| Formula | Space group | Case | Theory | Remark | Result |
|---|---|---|---|---|---|
| tetragonal SiS2 | I-42d, no. 122 | (110) face, 11.7 Å slab | HSEsol | - | E_vac − E_CBM 4.08 eV |
| MnCo | P-6m2 | (11-20) surface, 7.3 Å film | WC | doubtful | near-Fermi-level density of states (DOS, window half-width ≈ 0.2 eV) 1.972 states/eV per atom |
| InGa4AlN6 | P3m1, no. 156 | neutral N vacancy defect (VN) (site 2 of 6), supercell size: 36 atoms, reference: pure elements | SevenNet-0 (machine-learned potential) | - | E_f 4.00 eV |
| GaAl3O6 | R3, no. 146 | neutral Al vacancy defect (VAl) (site 3 of 3), calculated in a cell of 40 atoms | GGA-PBE | - | average nearest-neighbor outward relaxation at the defect site 0.179 Å; max. displacement of host atoms 0.341 Å |
| Li6SbAs | R-3m, no. 166 | neutral As vacancy defect (VAs), supercell size: 32 atoms, reference: pure elements | GGA-PBEsol | - | E_f 3.65 eV |
| hexagonal ZrO | P-62m | - | GGA-PBE | - | lattice parameter along the a axis 5.313 Å; unit-cell parameter c 3.201 Å; theoretical density 6.827 g/cm3; ⟨d_NN⟩ 2.193 Å; mean separation ⟨d⟩ between zirconium and its 3 closest neighbors 2.233 Å |
| In2PAs | R-3m | (11-20) surface, 5.9 Å film | GGA-PBEsol | - | surface energy per unit area 0.82 J/m^2 |
| Nb2VSi6 | C222, no. 21 | - | r²SCAN | doubtful: it includes the strain energy of another functional's geometry | ΔH_f -0.49 eV atom⁻¹ |
| Ga2AlN3 | Imm2, no. 44 | (010) face, 9.5 Å slab | revPBE | - | valence band maximum below the vacuum level 5.72 eV |
| In3Al2AsSb4 | R3m, no. 160 | - | PET-OMat-S (machine-learned potential) | - | ΔH_f -0.12 eV atom⁻¹ |
| CoNiAl2 | P2/m, no. 10 | Cu substitutional on Ni (CuNi), 12.5% Cu doping | GGA-PBE | - | lattice parameter along the a axis 4.219 Å; lattice constant b 2.719 Å; unit-cell parameter c 4.722 Å; average distance from the dopant site to its 12 nearest neighbors 2.632 Å; volume change per atom 0.454 % |
| CdInAlO4 | R3m, no. 160 | (11-20) face, 8.4 Å slab | PBE+D3 | - | E_vac − E_CBM 4.65 eV |
| β-LiPb | Pm-3m, no. 221 | (110) face, 5.0 Å slab | GGA-PBEsol | - | ⟨d_NN⟩ 3.018 Å; vertical distance between the film's topmost and bottommost nuclei 2.750 Å; minimum atomic pair distance r_min 3.018 Å |
| NbN | - | thin film exposing the (10-10) face, ≈8 Å thick, Nb → Mo substitution at the outermost Nb sites | PW91 | - | near-Fermi-level density of states (DOS, window half-width ≈ 0.2 eV) 0.512 states/eV per atom; degree of spin polarisation around E_F 36.60 %; largest on-site spin moment 0.727 μ_B |
| Si | - | (111) face, 15.7-Å-thick slab passivated with hydrogen | PBE0@PBE | - | valence band maximum below the vacuum level 5.40 eV |
| PbSc2SnO6 | R3, no. 146 | - | r²SCAN | - | theoretical density 6.468 g/cm3; ⟨d_NN⟩ 2.102 Å; lattice parameter along the a axis 5.553 Å; unit-cell parameter c 14.76 Å; mean separation ⟨d⟩ between scandium and its 6 closest neighbors 2.148 Å |
| PtNiGeSi | Pmn21 | (010) surface, 10.8 Å film | r²SCAN | - | density of states at the Fermi energy 0.325 states/eV per atom |
| TaVRu2 | P4/mmm, no. 123 | (110) face, 6.2 Å slab | rSCAN | doubtful: it includes the strain energy of another functional's geometry | surface energy per unit area 2.77 J/m^2 |
| InSb | P3m1 | neutral Sb vacancy, 36-atom cell | GGA-PBE | doubtful | net spin magnetic moment per cell 0.093 μ_B; largest on-site spin moment 0.008 μ_B |
| lautite (CuAsS) | Pnma | (010) surface, 3.8 Å film | GGA-PBEsol | - | valence band maximum below the vacuum level 5.04 eV |
| ZrNbC2 | R-3m, no. 166 | (11-20) face, 6.4 Å slab | r²SCAN | - | work function Φ 3.43 eV |
| SiC3 | P-4m2, no. 115 | - | GGA-PBEsol | - | cell volume per atom 7.9 A^3/atom |
| W3Cr2MoN6 | R3 | - | PET-OMat-S (machine-learned potential) | - | Hill-averaged shear modulus G_H 220.9 GPa; isotropic Young's modulus in the Voigt–Reuss–Hill (VRH) scheme 547.5 GPa; stiffness matrix element C11 553.3 GPa; stiffness matrix element C12 211.6 GPa; stiffness matrix element C13 217.2 GPa; stiffness matrix element C33 791.5 GPa |
| SiGe5P6 | - | sheet | GGA-PBEsol | - | valence band maximum below the vacuum level 5.62 eV |
| La4HfZr3O14 | R-3m, no. 166 | - | MACE-MPA-0 (machine-learned potential) | - | cell volume per atom 14.6 A^3/atom |
| Mg6SbP2As | C2/m, no. 12 | - | PET-OMat-S (machine-learned potential) | - | bulk elastic modulus 50 GPa |
| CaZnBiF | P4/nmm | - | LDA | - | cell volume per atom 19.6 A^3/atom |
| HfZrN2 | P4/mmm, no. 123 | - | GGA-PBEsol | - | cell volume per atom 11.6 A^3/atom |
| SnSiO4 | I-4, no. 82 | F substitutional on O (FO), 12.5% F doping | SCAN | - | net spin magnetic moment per cell 1 μ_B; largest on-site spin moment 0.456 μ_B |
| W2S3Se | P3m1, no. 156 | neutral S vacancy defect (VS) (site 3 of 3), supercell size: 24 atoms, reference: pure elements | LDA | doubtful: it includes the strain energy of another functional's geometry | E_f 3.74 eV |
| LiCaIrH6 | F-43m, no. 216 | Zn substitutional on Li (ZnLi), 1-in-4 replacement | GGA-PBE | - | calculated width of the largest electronic gap close to E_F 2.803 eV; calculated gap between the highest occupied and lowest unoccupied levels 0.000 eV |
| MgFeF4 | Cmmm, no. 65 | - | GGA-PBEsol | doubtful | lowest ω_opt(Γ) (< 0 if imaginary) -74.82 cm-1 |